Simulation summary

Within non-spin-polarized r2SCAN+rVV10//rev-vdW-DF2, the reaction SiF4* → SiF3* + F* on CsCl-type RuSi(110) (remark: the same calculation in rev-vdW-DF2 missed its lab check; these minima needn't be the lowest) is found to have a forward reaction barrier relative to the local minimum directly before the TS of 0.043 eV and a reverse barrier from the local minimum just after the transition state of 0.165 eV.
Within non-spin-polarized r2SCAN+rVV10//rev-vdW-DF2, the reaction SiCH3* → CH3* + Si* on NiSi2(111) (remark: the same calculation in rev-vdW-DF2 missed its lab check; these minima needn't be the lowest) is found to have a forward reaction barrier relative to the local minimum directly before the TS of 1.024 eV and a reverse barrier from the local minimum just after the transition state of 0.866 eV.
Within non-spin-polarized r2SCAN+rVV10//rev-vdW-DF2, the bond scission of adsorbed SiHF3 that gives SiHF2* and F* on molybdenum (111) (remark: the same calculation in rev-vdW-DF2 missed its lab check; these minima needn't be the lowest) is found to have a forward reaction barrier relative to the local minimum directly before the TS of 0.099 eV and a reverse barrier from the local minimum just after the transition state of 1.338 eV.
Within non-spin-polarized r2SCAN+rVV10//rev-vdW-DF2 in VASP, the bond scission of adsorbed NCCN that gives CCN* and N* on ruthenium (0001) (remark: the same calculation in rev-vdW-DF2 missed its lab check; these minima needn't be the lowest) is found to have a forward reaction barrier relative to the local minimum directly before the TS of 0.523 eV and a reverse barrier from the local minimum just after the transition state of 0.307 eV.
the reaction SiH2OCH(CH3)2* → SiHOCH(CH3)2* + H* on C49-TiSi2(021) was studied in non-spin-polarized r2SCAN+rVV10//rev-vdW-DF2 in VASP (remark: the same calculation in rev-vdW-DF2 missed its lab check; these minima needn't be the lowest), where its forward reaction barrier relative to the local minimum directly before the TS equals 0.539 eV and its reverse barrier from the local minimum just after the transition state equals 0.052 eV.
the reaction CHCHCHC* → CHCHCH* + C* on tetragonal MoSi2(112) was studied in non-spin-polarized r2SCAN+rVV10//rev-vdW-DF2 in VASP (remark: the same calculation in rev-vdW-DF2 missed its lab check; these minima needn't be the lowest), where its forward reaction barrier relative to the local minimum directly before the TS equals 1.632 eV and its reverse barrier from the local minimum just after the transition state equals 0.764 eV.
the reaction CO* → C* + O* on IrSi(011) was studied in non-spin-polarized r2SCAN+rVV10//rev-vdW-DF2 in VASP (remark: the same calculation in rev-vdW-DF2 missed its lab check; these minima needn't be the lowest), where its forward reaction barrier relative to the local minimum directly before the TS equals 2.046 eV and its reverse barrier from the local minimum just after the transition state equals 0.308 eV.
the reaction CCCC* → CCC* + C* on NiSi(111) was studied in non-spin-polarized r2SCAN+rVV10//rev-vdW-DF2 (remark: the same calculation in rev-vdW-DF2 missed its lab check; these minima needn't be the lowest), where its forward reaction barrier relative to the local minimum directly before the TS equals 0.773 eV and its reverse barrier from the local minimum just after the transition state equals -0.009 eV.